Calculated properties

## MgO [Fm-3m], Ni on Mg's site, charge +1, spin 1/2, about D4h symmetry, nucleus: Ni with 6 O at 1.94 to 2.13 Å, part of the defect and with the most spin
PBEsol on HSE06 geometries results
remark: not checked against measurements
NQCC of ⁶¹Ni: -40.4 MHz

## rutile SnO2 [P4_2/mnm, #136], substitutional nickel on the tin site, charge -1, spin 3/2, about D2h symmetry, nucleus: Ni with 6 O at 2.00 to 2.03 Å, part of the defect and with the most spin
HSE06 results
remark: not checked against measurements; the ground state is unsure
NQCC of ⁶¹Ni: -67.2 MHz
EFG asymmetry parameter η: 0.09

## rutile TiO2, substitutional nickel on the titanium site, charge +1, spin 1/2, about C1 symmetry, nucleus: Ni with 6 O at 1.85 to 1.89 Å, part of the defect, 1.85 Å from the atom with the most spin
r2SCAN on HSE06 geometries results
remark: not checked against measurements; this charge is never the stable one; the ground state is unsure
NQCC of ⁶¹Ni: -5.65 MHz